DFT results

Within r2SCAN meta-GGA, the recoil ejection of Mo from the surface of bare Mo(100) slab (kick 25° from the outward normal at a random open azimuth to the outermost Mo, which has 9 Mo–Mo bonds to the surface, 0.79 nm² cell at 0 K) (remark: this method missed its lab check on differences between elements' cohesive energies) is found to have an unrelaxed removal energy of neutral Mo (all atoms fixed) of 6.38 eV.
The recoil ejection of F from the surface of initially bare Ge(100), with buckled dimers (p(2×2)), then modified (added F: 3.1 per nm²) (kick along the outward normal to the F atom, which has 1 F-Ge bond to the surface and is outermost, 1.28 nm² cell at 0 K) was studied in PBEsol on r2SCAN geometries (remark: the same calculation in r2SCAN missed its lab check on differences between elements' cohesive energies), where its unrelaxed removal energy of neutral F (all atoms fixed) equals 5.10 eV.